DFT results

| formula | system | functional | remark | quadrupole coupling C_Q of ¹⁷O [MHz] |
|---|---|---|---|---|
| amorphous InGaZnO4 generated with a cooling rate of 270 K/ps | O atom (bonded to 3 In at 2.07 to 2.10 Å), undefected host, quenched structure no. 5 | HSE06 on r2SCAN geometries | such values missed their lab check; a learned potential made the glass | 5.06 |